crystal  symmetry  functional  direct absorption edge (α = 1 μm⁻¹) [eV]  calculated absorption threshold measured from the band-gap energy [eV]  direct absorption edge (α = 10 μm⁻¹) [eV]  direct absorption coefficient at 589 nm [per μm]  photovoltaic efficiency limit of a 0.5 μm film from direct optical transitions [%]
N2H7GaF4  C2/m  r2SCAN+rVV10 shifted to the HSE06 gap  7.65  0.32  8.75  0.00  0.0
C8H5ClN4  P-1  r2SCAN+rVV10 shifted to the HSE06 gap  4.10  0.21  4.20  0.00  0.0
AlSeCl  C2/m  r2SCAN+rVV10 shifted to the HSE06 gap  4.79  0.57  5.28  0.00  0.0
Sr2PbV2O8  R3m  r2SCAN shifted to the HSE06 gap+SOC  4.59  0.08  4.63  0.00  0.0